First-principles data

[PBEsol] Mo3S3I (space group R-3), Br_I center, 1 in 4: substitution energy = -0.34 eV
[MACE-MPA-0 (machine-learned potential)] La2Ir3CoSi4 (space group P-4m2), Zr_La center, 1 in 6: substitution energy = 0.73 eV
[SevenNet-l3i5 (machine-learned potential)] cubic pyrochlore Ca2Nb2O7, K_Ca center, 1 in 8: substitution energy = 4.33 eV
[LDA] Mg2Zn4Se3Te3 (space group Cm), Bi_Te center (next to 4 Zn), 1 in 9 (remark: doubtful: it includes the strain energy of another functional's geometry): substitution energy = 1.81 eV
[LDA] Sr2Ag4SbAs3 (space group C222), Sn substituting for As (8-fold site), 1 in 9 (remark: doubtful: it includes the strain energy of another functional's geometry): substitution energy = 0.06 eV
[PBEsol] IrNi2AgO6 (space group R3), Se_O center (4-fold site), 1 in 24 (remark: doubtful): substitution energy = 1.70 eV
[PBEsol] Ga5AlP5As (space group P3m1), N_P center (site 1 of 5), 1 in 15: substitution energy = 0.82 eV
[r2SCAN+D3(BJ)] 1T-TiS2, Hf_Ti center, 1 in 9: substitution energy = -0.72 eV